Calculated properties

La₂PdAg₃ in Pmm2 | r²SCAN | lanthanum 5d density of states at the Fermi energy per eV per lanthanum atom: 1.34 | lanthanum 4f density of states at the Fermi energy per eV per lanthanum atom: 0.14 | palladium 4d density of states at the Fermi energy per eV per palladium atom: 0.14 | silver 4d density of states at the Fermi energy per eV per silver atom: 0.044
AuAsTe in Ima2 | r2SCAN+rVV10 | gold 5d density of states at the Fermi energy per eV per gold atom: 0.11 | arsenic 4s density of states at the Fermi energy per eV per arsenic atom: 0.029 | arsenic 4p density of states at the Fermi energy per eV per arsenic atom: 0.33 | tellurium 5s density of states at the Fermi energy per eV per tellurium atom: 0.014 | tellurium 5p density of states at the Fermi energy per eV per tellurium atom: 0.38